PBEsol run on Si: the Si(001) surface with 1 As, 1 P and 4 H added, structure 20c1b9 finished: energy relative to the starting structure = 0.02 eV
PBEsol run on monoclinic-phase HfO2 after insertion of 1 titanium and 2 hydrogen atoms and removal of 1 Hf (structure no. 385857) finished: energy relative to the starting structure = -1.52 eV
PBEsol run on GaN cell with 1 extra Si, 2 missing Ga and net charge −2 (structure no. 833561) finished: energy relative to the starting structure = 0.79 eV